{"formula": "Ba₂MgSe₃", "sg": "Immm, no. 71", "xc": "WC", "hole mass (harmonic mean over directions) [m_e]": 0.464, "median energy of the optical transitions [eV]": 5.157}
{"formula": "BiSb₃O₆", "sg": "Pc, no. 7", "xc": "r²SCAN+D3(BJ)", "hole mass (harmonic mean over directions) [m_e]": 1.013}
{"formula": "Ga5PAs4", "sg": "I-4", "xc": "MGGAC", "hole mass (harmonic mean over directions) [m_e]": 0.214}
{"formula": "Al₂Se₂ClBr", "sg": "Cm, no. 8", "xc": "r²SCAN+D3(BJ)", "hole mass (harmonic mean over directions) [m_e]": 1.398}
{"formula": "Sr₂CaSSe₂", "sg": "C2/c, no. 15", "xc": "GGA-PBEsol", "hole mass (harmonic mean over directions) [m_e]": 0.460, "shear modulus (Hill average) [GPa]": 32.26, "Young's modulus (Hill average) [GPa]": 79.57, "highest zone-centre vibration of the computed cell [cm⁻¹]": 227.9, "energy of mixing from Sr3SSe2 and Ca3SSe2 in the Immm structure [meV/atom]": 12.68, "Poisson's ratio (Hill average)": 0.233}
{"formula": "Ca₃PtO₄", "sg": "I4/mmm, no. 139", "xc": "MVS", "remark": "doubtful", "hole mass (harmonic mean over directions) [m_e]": 1.935}
{"formula": "Pb₂HgSn₃Se₆", "sg": "C2/m, no. 12", "xc": "GGA-PBEsol", "remark": "doubtful: the gap is so narrow that the bands may be inverted", "hole mass (harmonic mean over directions) [m_e]": 0.313}
{"formula": "Na₂GaF₅", "sg": "P4/mmm, no. 123", "xc": "HISS", "remark": "doubtful", "hole mass (harmonic mean over directions) [m_e]": 2.953}
{"formula": "Ba₂ScO₃F", "sg": "P4/nmm, no. 129", "xc": "GGA-PBEsol", "hole mass (harmonic mean over directions) [m_e]": 2.149, "shear modulus (Hill average) [GPa]": 43.07, "Young's modulus (Hill average) [GPa]": 111.9, "elastic constant C11 [GPa]": 163.5, "elastic constant C12 [GPa]": 65.42}
{"formula": "Ga₂AlP₂N", "sg": "I4̄m2, no. 119", "xc": "HLE17", "hole mass (harmonic mean over directions) [m_e]": 0.337}
{"formula": "TlInTeS₄", "sg": "I4̄, no. 82", "xc": "GGA-PBEsol", "remark": "doubtful", "hole mass (harmonic mean over directions) [m_e]": 1.929}
{"formula": "CsAgMgTe₂", "sg": "I4̄m2, no. 119", "xc": "GGA-PBEsol", "hole mass (harmonic mean over directions) [m_e]": 0.423, "shear modulus (Hill average) [GPa]": 12.59, "Young's modulus (Hill average) [GPa]": 31.96, "elastic constant C11 [GPa]": 51.77, "elastic constant C12 [GPa]": 9.69}
{"formula": "In₂Ga₃Al₂As₇", "sg": "R3m, no. 160", "xc": "r²SCAN", "hole mass (harmonic mean over directions) [m_e]": 0.170}
{"formula": "CdAlNO", "sg": "Pmc2₁, no. 26", "xc": "r²SCAN", "hole mass (harmonic mean over directions) [m_e]": 1.070}
{"formula": "Cs₂PbCl₃I", "sg": "I4mm, no. 107", "xc": "TASK", "hole mass (harmonic mean over directions) [m_e]": 0.540}
{"formula": "K₂TeCl₄I₂", "sg": "I4/m, no. 87", "xc": "r²SCAN-L", "hole mass (harmonic mean over directions) [m_e]": 1.377}
{"formula": "B₁₂AsP", "sg": "R3m, no. 160", "xc": "LDA+SOC", "remark": "doubtful", "hole mass (harmonic mean over directions) [m_e]": 0.755}
{"formula": "Ba2HfZrN4", "sg": "I-4", "xc": "GGA-PBEsol", "hole mass (harmonic mean over directions) [m_e]": 0.838, "shear modulus (Hill average) [GPa]": 29.16, "Young's modulus (Hill average) [GPa]": 78.74, "highest zone-centre vibration of the computed cell [cm⁻¹]": 795.0, "energy of mixing from BaZrN2 and BaHfN2 in the I-42d structure [meV/atom]": 0.584, "Poisson's ratio (Hill average)": 0.350}
{"formula": "CsIrO2", "sg": "R-3m", "xc": "MGGAC", "remark": "doubtful", "hole mass (harmonic mean over directions) [m_e]": 2.752}
{"formula": "CsTlBr₂", "sg": "R3̄m, no. 166", "xc": "LDA", "remark": "doubtful", "hole mass (harmonic mean over directions) [m_e]": 1.393}
{"formula": "AlFeB₂O₆", "sg": "R3̄, no. 148", "xc": "LDA", "remark": "not the ground state; doubtful", "hole mass (harmonic mean over directions) [m_e]": 2.524}
{"formula": "SrFe2O6", "sg": "P-31m", "xc": "LDA+U", "remark": "not the ground state; doubtful", "hole mass (harmonic mean over directions) [m_e]": 3.641}
{"formula": "YAlO₃", "sg": "Pmc2₁, no. 26", "xc": "r²SCAN", "remark": "doubtful", "hole mass (harmonic mean over directions) [m_e]": 1.494}
{"formula": "KN3", "sg": "P4/mmm", "xc": "MS1", "hole mass (harmonic mean over directions) [m_e]": 2.150}
{"formula": "Cs₂LiAgThO₄", "sg": "Cm, no. 8", "xc": "r²SCAN+D4", "remark": "doubtful", "hole mass (harmonic mean over directions) [m_e]": 2.348}
{"formula": "KLaSe2", "sg": "R-3m", "case": "on the lattice of RbLaSe2", "xc": "LDA", "hole mass (harmonic mean over directions) [m_e]": 0.606}
{"formula": "Mg₂MnI₆", "sg": "C2/m, no. 12", "xc": "LDA", "remark": "doubtful", "hole mass (harmonic mean over directions) [m_e]": 1.484}
{"formula": "ordered Mg₀.₅Hg₀.₅O", "sg": "R3̄m, no. 166", "xc": "r²SCAN", "hole mass (harmonic mean over directions) [m_e]": 1.345}
{"formula": "BaSr3H6Br2", "sg": "Cm", "xc": "GGA-PBEsol", "hole mass (harmonic mean over directions) [m_e]": 0.297, "shear modulus (Hill average) [GPa]": 21.92, "Young's modulus (Hill average) [GPa]": 54.97, "highest zone-centre vibration of the computed cell [cm⁻¹]": 1033, "energy of mixing from Ba2H3Br and Sr2H3Br in the P-3m1 structure [meV/atom]": 6.345, "Poisson's ratio (Hill average)": 0.254}
{"formula": "Tl2TeS4", "sg": "I4/m", "xc": "EV93", "remark": "doubtful", "hole mass (harmonic mean over directions) [m_e]": 2.141}
{"formula": "ScInN2", "sg": "Pmn21", "xc": "TASK", "remark": "doubtful", "hole mass (harmonic mean over directions) [m_e]": 1.072}
{"formula": "HgHfN2", "sg": "R-3m", "xc": "r²SCAN", "hole mass (harmonic mean over directions) [m_e]": 0.487}